DFT results

wurtzite GaN with Zn on 4.17% of the cation sites and Ge on 4.17% of the cation sites, stress-free, one quasi-random Ga44Zn2Ge2N48 cell, single domain by LDA (remark: not checked against measurements) -> elastic stiffness constant C11 362 GPa, elastic stiffness constant C12 137 GPa, elastic stiffness constant C13 100 GPa, elastic stiffness constant C33 405 GPa, elastic stiffness constant C44 95 GPa
SiBr3Cl on the Si-terminated (10-12) surface of TaSi2 by rev-vdW-DF2 -> Cl-Si bond length of the adsorbed species 2.04 Å, longest Si-Br bond length in the adsorbate 2.22 Å
L10 PtZn (space group P4/mmm), r2SCAN structure by r2SCAN + SOC + Boltzmann transport with a constant mean free path (remark: the same calculation in r2SCAN missed its lab check) -> ordinary Hall coefficient for B ∥ a and ωcτ ≪ 1 at 295 K (RH < 0 for electrons) -0.241 ×10⁻¹⁰ m³/C, 295 K low-field ordinary Hall coefficient (B along c, electrons negative, holes positive) 3.87 ×10⁻¹⁰ m³/C, directional mean of the ordinary Hall coefficient for ωcτ ≪ 1 at 295 K (RH < 0 for electrons) 1.13 ×10⁻¹⁰ m³/C
indium gallium zinc oxide (space group P2/m), tin at the gallium position, with its cations ordered, in its lowest form at each charge by HSE06 (remark: not checked against measurements) -> hydrostatic strain-induced shift in formation energy for charge state q = +1 at ΔV/V = -1.5%, with EF at the valence band maximum 156 meV, hydrostatic strain-induced shift in formation energy for charge state q = +1 at ΔV/V = +1.5%, with EF at the valence band maximum -150 meV, ΔE_form (-2% biaxial strain, (001) plane, q = +1, EF at VBM) -12 meV, ΔE_form (+2% biaxial strain, (001) plane, q = +1, EF at VBM) 33 meV, change in defect formation energy at -1% strain under uniaxial stress along [100], charge state +1, Fermi level at the VBM 4 meV, change in defect formation energy at +1% strain under uniaxial stress along [100], charge state +1, Fermi level at the VBM -4 meV
polar orthorhombic HfO2 (space group 29) with cation-site Er at 6.25% and compensating O vacancies on 1.56% of the O sublattice, (111) film at -2% biaxial strain, one quasi-random Hf30Er2O63 cell, single domain, axis 1 the long one and 3 along the polarization as counted from fluorite by r2SCAN+rVV10 (remark: not checked against measurements) -> elastic stiffness constant C44 94 GPa, elastic stiffness constant C55 95 GPa, elastic stiffness constant C66 134 GPa
gas-phase reaction SeMe(OiPr) → SeMe + OiPr by a collision-limit estimate on PBE0-D3(BJ) (remark: not checked against measurements) -> upper-bound log10 k(p→∞) at 200 °C, with k in s⁻¹ -5.2, upper-bound log10 k(p→∞) at 300 °C, with k in s⁻¹ -1.1, upper-bound log10 k(p→∞) at 400 °C, with k in s⁻¹ 1.9
cubic boron monophosphide, nitrogen interstitial, charge +1 by PBEsol (remark: from a small supercell, whose images affect the defect strongly) -> shortest N–B interatomic distance 1.41 Å, N–B stretching force constant for the nearest B atom 31.2 eV/Å², N-P bond length (2 nearest P atoms) 1.70 Å, spring constant along the N–P axis for each of the 2 nearest P atoms 15.5 eV/Å²
an isolated pair of neutral Na and Ga atoms, lowest electronic state found by scalar-relativistic r2SCAN -> HOMO level at 1 Å separation -4.16 eV, HOMO level at 1.1 Å separation -3.99 eV, HOMO level at 1.2 Å separation -3.86 eV, HOMO level at 1.3 Å separation -3.74 eV, HOMO level at 1.4 Å separation -3.63 eV, HOMO level at 1.5 Å separation -3.53 eV
an isolated pair of neutral K and Se atoms, lowest electronic state found, classical scattering by the repulsive part of the potential, by centre-of-mass energy by scalar-relativistic r2SCAN (remark: not checked against measurements) -> σm at 100 eV 4.01 Å², σm at 300 eV 2.36 Å², σm at 1000 eV 1.14 Å², σm at 3000 eV 0.555 Å²
a free-standing (110) film of 5 cation layers cut from rock salt (Fm-3m) MgO, bare by r2SCAN+rVV10 (remark: not checked against measurements) -> ⟨d_bond⟩ in cation layer 1 from the surface (both faces averaged) 2.041 Å, ⟨d_bond⟩ in cation layer 2 from the surface (both faces averaged) 2.078 Å, ⟨d_bond⟩ in cation layer 3 from the surface (both faces averaged) 2.100 Å
clean Mo(110) compared with amorphous SiO2 with an OH density of 4.1 nm⁻², initial uptake of MoCl5 after the inhibitor 1-octanethiol (100 Pa; a full layer wherever it stays), precursor at 10 Pa by transition-state theory on r2SCAN+rVV10 (no better than guessing on published processes) (remark: this method missed its lab check on sticking probabilities; first steps on ideal surfaces, not a film's selectivity; one patch of a glass that a learned potential made; the slab has a lower form; this approach missed its lab check on selectivity; uptake on Mo(110) is rough; uptake on SiO2 may be too low) -> decadic logarithm of the uptake rate ratio r(Mo(110))/r(SiO2) at 250 °C -18.2, decadic logarithm of the uptake rate ratio r(Mo(110))/r(SiO2) at 400 °C -14.2, decadic logarithm of the uptake rate ratio r(Mo(110))/r(SiO2) at 550 °C -11.7
gas-phase reaction of RhCl(CO)2 with (CH3)3CNH2 to form Rh((CH3)3CNH)(CO)2 by proton transfer and HCl elimination by collision-limit rate theory on PW6B95-D3(BJ)//ωB97X-D3(BJ) (remark: the same calculation in ωB97M-V missed its lab check on rates; no saddle was found, and the real rate may be far lower; the pair may be trapped as a complex) -> upper-bound log₁₀[k∞(100 °C)/(cm³ molec⁻¹ s⁻¹)] -20.9, upper-bound log₁₀[k∞(200 °C)/(cm³ molec⁻¹ s⁻¹)] -18.8, upper-bound log₁₀[k∞(300 °C)/(cm³ molec⁻¹ s⁻¹)] -17.5, upper-bound log₁₀[k∞(400 °C)/(cm³ molec⁻¹ s⁻¹)] -16.5
a-In-Ga-O (cation ratio In:Ga = 3:1), O atom (bonded to 4 In at 2.09 to 2.31 Å) (the lower in coupling of 2 such), defect-free, quenched sample 1 by r2SCAN (remark: such values missed their lab check; a learned potential made the glass) -> ¹⁷O QCC (C_Q) 2.16 MHz, ηQ 0.73
gaseous Ru(PMe3)⁻, doublet, anion of: (trimethylphosphine)ruthenium by PBE0-D3(BJ)//ωB97X-D3(BJ) -> electronic energy difference E(quartet) − E(doublet) 0.29 eV
[VOF4(H2O)]- (solvent: water), octahedral, singlet by B3LYP-D4/C-PCM with 12 explicit outer waters -> mean V–F bond distance 1.832 Å, average vanadium–oxo bond length 1.568 Å, d_avg(V–OH₂) 2.366 Å, no. of H-bonds donated to outer H₂O 2, number of hydrogen bonds accepted from outer-sphere water molecules 6
amorphous In-Ga-Zn oxide (In:Ga:Zn = 2:3:1), metal with a share of the trapped electrons at an O vacancy (charge 0) by r2SCAN ΔSCF (remark: not checked against measurements; a learned potential made the glass) -> Ga 2p core-level shift (CLS) averaged over 7 Ga sites and referenced to the mean Ga binding energy in the defect-free film -0.34 eV, lowest Ga 2p chemical shift from the mean gallium binding energy in the defect-free film (7 sites where the atom is gallium) -0.71 eV, Ga 2p core-level shift (CLS) from the mean Ga 2p BE of the defect-free film, maximum across the 7 sites that are Ga -0.02 eV, 1-standard-deviation spread of the Ga 2p XPS chemical shift over the 7 sites at which that atom is gallium 0.27 eV